formula; symmetry; case; method; remark; result
Pt2STe3; -; sheet; WC; -; electron affinity 4.3 eV
Co3 Ru1 Ta2; R-3m, rhombohedral; -; r2SCAN; doubtful: it includes the strain energy of another functional's geometry; enthalpy of formation -0.1 eV atom⁻¹
Ge1 Ni1 Pd1; P4/nmm, tetragonal; Fe replacing Ni, doped with 25% iron; PBEsol+SOC; -; "density of states within about 0.4 eV of the Fermi energy 0.516 states/eV per atom; net magnetic moment of the simulation cell (spin only) 1.315 Bohr magnetons; largest local spin magnetic moment μ_spin 1.460 Bohr magnetons; highest atom-resolved orbital moment m_L in absolute value 0.038 Bohr magnetons"
Ti2RuRh; Fm-3m; (110) surface, 6.5 Å film; r2SCAN; -; work function Φ 4.5 eV
Te3 V2; -; Bi replacing Te (site 1 of 3) in a sheet, doped with 16.7% bismuth; r2SCAN+SOC; doubtful; work function Φ 4.5 eV
Pb3Sn2Se5; R-3m; (11-20) surface, 6.4 Å film; HSE06; -; electron affinity 4.1 eV
ZrNi2Al5; I4/mmm; (100) surface, 6.0 Å film; r2SCAN+SOC; doubtful: it includes the strain energy of another functional's geometry; γ_surf 1.9 J/m²
ordered ZnS₀.₂₅Se₀.₇₅ (010) surface; Cm, monoclinic; thickness t = 3.9 Å; HSE06; -; "average distance from each atom to its closest neighbor 2.326 Å; distance between the top and bottom atomic planes of the slab 2.527 Å; smallest interatomic separation 2.258 Å"
B4 Nb1 Ti2; Immm, orthorhombic; -; r2SCAN; -; volume 10 A^3/atom
Al1 Co2 Si2; P-3m1, trigonal; -; r2SCAN; -; "lattice parameter a 3.893 Å; c-axis lattice parameter 4.583 Å"
ordered Ba₀.₂₅Ca₀.₇₅Se (110) surface; P4/mmm, tetragonal; thickness t = 15.3 Å; EV93; -; VBM depth below vacuum 4.1 eV
Cu1 Ir2 Mg3 (100) surface; Cmmm, orthorhombic; thickness t = 6.4 Å; PBEsol; -; γ_surf 1.7 J/m²